formula	symmetry	theory	remark	result
As₂Ga₆NP₃	Pm, monoclinic	MACE-MPA-0+D3(BJ) (machine-learned potential)	-	G_VRH 39.43 GPa; VRH-averaged elastic modulus E 102.2 GPa; polycrystalline Poisson's ratio ν (Hill average) 0.296; empirically estimated Vickers hardness 5.955 GPa; polycrystalline P-wave velocity 5.303 km/s; transverse acoustic velocity vT in polycrystalline form 2.857 km/s
Mg2HfZrN4	P2/m	TASK	doubtful	electron effective mass m* 0.38 m₀
Ge₄PtZr	P2/m, monoclinic	DFT (LDA)	doubtful: it includes the strain energy of another functional's geometry	ΔHf -0.2 eV atom⁻¹
TiNbMo5	Fmm2	DFT-r2SCAN	-	V/N 16 A^3/atom